Calculated properties

HISS run on (110) PdNiSb surface (F-43m, cubic), 4.1 Å thin film finished: density of states within about 0.2 eV of the Fermi energy = 0.311 states/eV per atom
HSE06 run on Ba2SrAg2 (P4/mbm, tetragonal), V_Ag (q = 0), 30-atom cell, μi = μi(pure element) (remark: doubtful: it includes the strain energy of another functional's geometry) finished: ΔEf = 0.73 eV
HSE06 run on GaAl2AsSb2 (Cm, monoclinic) finished: a-axis length = 14.06 angstrom, lattice parameter b = 4.239 angstrom, c-axis lattice parameter = 5.992 angstrom, density = 4.544 g/cc, average distance from each atom to its closest neighbor = 2.533 angstrom, angle β between the conventional lattice vectors a and c = 115.2 degrees
HISS run on (11-20) La6RhCo2 surface (P-31m, trigonal), 13.9 Å thin film finished: density of states within about 0.2 eV of the Fermi energy = 0.789 states/eV per atom
PBEsol run on (100) perovskite GdTiO3 surface, 8.4 Å thin film (remark: doubtful) finished: net magnetization = 1.20 μB/atom
PBEsol run on Ba2La2ZnW2O12 (R-3, rhombohedral), Ta_W, 1 out of 4 finished: total spin moment per cell = 0.993 μB, largest single-site spin moment (m_max) = 0.125 μB
DD-r2SCANH run on ordered Sn0.5Ge0.5Si2N4 (I-4, tetragonal), Si_i (q = 0), 56 atoms/cell finished: calculated width of the largest electronic gap close to EF = 2.544 eV, calculated electronic gap between occupied and empty levels = 2.544 eV
r2SCAN run on Ti4TaRu (C2/m, monoclinic), Zr_Ti (next to 1 Ru), 1 out of 24 finished: a-axis length = 9.547 angstrom, lattice parameter b = 4.518 angstrom, c-axis lattice parameter = 5.554 angstrom, mean distance between the dopant and the closest atom = 2.622 angstrom, relative change in volume per atom = 0.917 %
MS1 run on Y6In3O2 (I4/mmm, tetragonal) finished: calculated band gap = 0.00 eV
HISS+SOC run on (100) SrZnBiSb surface (I4/mmm, tetragonal), 11.2 Å thin film finished: work function = 3.81 eV
HSE06 run on Ag2ZnAsS4 (I-4, tetragonal) (remark: doubtful: it includes the strain energy of another functional's geometry) finished: formation energy per atom = -0.22 eV/atom
EAM (force field) run on TaMo (C2/m), (100) surface, 15.9 Å film finished: surface formation energy = 2.55 J/m^2
MACE-MPA-0 (machine-learned potential) run on Zn3SiGe2P6 (C2) finished: V/N = 20.3 Å³ per atom
HSE06 run on ScInSe2 (R3m, rhombohedral) finished: a-axis length = 3.899 angstrom, c-axis lattice parameter = 23.38 angstrom, density = 5.141 g/cc, average distance from each atom to its closest neighbor = 2.852 angstrom, separation of the closest pair of atoms = 2.715 angstrom
rVV10 run on NbSn2S6 (R-3, rhombohedral), two-dimensional (2D) nanosheet, layer count 1 finished: formation energy per atom = -0.58 eV/atom
LAK run on MgFe3O4 (Pm-3m, cubic) finished: density of states within about 0.4 eV of the Fermi energy = 0.600 states/eV per atom, spin polarisation near the Fermi level = -99.97 %, largest single-site spin moment (m_max) = 3.690 μB
PET-OMAD-S+D3(BJ) (machine-learned potential) run on Sn2BiSbSe6 (R3, rhombohedral) finished: V/N = 26.0 Å³ per atom
r2SCAN run on ZrPt3S3Se5 (Pm), Cl substituting for S (next to 2 Pt and 1 Zr), 1 in 6 (remark: doubtful: it includes the strain energy of another functional's geometry) finished: substitution energy E_sub = -0.03 eV
DD-r2SCANH run on Ba3SiO5 (tribarium silicate) (P-43m, cubic) finished: median photon energy of the optical transitions = 12.78 eV
rev-vdW-DF2 run on Ru2PtCuAl2 (Cmmm, orthorhombic) finished: density of states within about 0.4 eV of the Fermi energy = 0.796 states/eV per atom
HSE06 run on SrAc2S2H4 (I4/mmm, tetragonal) finished: formation energy per atom = -1.36 eV/atom
rev-vdW-DF2 run on TaMoS3Se (P3m1, trigonal), Bi_Se (next to 3 Ta), 1 out of 6 (remark: doubtful: it includes the strain energy of another functional's geometry) finished: substitution energy E_sub = 1.89 eV
PBEsol run on (100) TiBi4 surface (P4/mcc, tetragonal), 13.9 Å thin film finished: surface formation energy = 0.30 J/m^2
r2SCAN run on TaIrCo4 (F-43m, cubic), V_Ta (q = 0), 24 atoms/cell finished: mean radial displacement of the defect's first coordination shell (positive outward) = -0.016 angstrom, largest displacement of a host atom = 0.093 angstrom
LDA run on vacancy-ordered double perovskite rubidium hexabromostannate finished: V/N = 30.6 Å³ per atom
vdW-DF3-opt1 run on (001) TaNb5Mo6 surface (Immm, orthorhombic), 20.3 Å thin film finished: density of states within about 0.2 eV of the Fermi energy = 0.744 states/eV per atom
BEEF-vdW run on Pd2AuGa2 (P4/mbm, tetragonal), Zn_Au, 1 out of 6 (remark: doubtful: it includes the strain energy of another functional's geometry) finished: substitution energy E_sub = 0.11 eV
r2SCAN+rVV10 run on ZnSnSCl2 (Cmcm, orthorhombic) finished: calculated band gap = 2.53 eV
LDA run on HfRuRhIn (F-43m), neutral Ru-on-Hf antisite, 32-atom cell, from the pure elements (remark: doubtful: it includes the strain energy of another functional's geometry) finished: ΔEf = 4.19 eV
PBEsol run on Ba9SrCa2 (P4/mmm, tetragonal), O_i (q = 0), 24-atom cell, μi = μi(pure element) (remark: doubtful: two programs disagree under PBEsol) finished: ΔEf = -5.08 eV
optPBE-vdW run on PdAu14In (Amm2), neutral Pd-on-Au antisite (site 3 of 7), 32-atom cell, from the pure elements (remark: doubtful: it includes the strain energy of another functional's geometry) finished: ΔEf = -0.38 eV
PBEsol run on TaPt2, (001) film, about 8 Å thick ({11-20} on the underlying hexagonal axes), with Al for the outermost Ta finished: density of states within about 0.2 eV of the Fermi energy = 0.599 states/eV per atom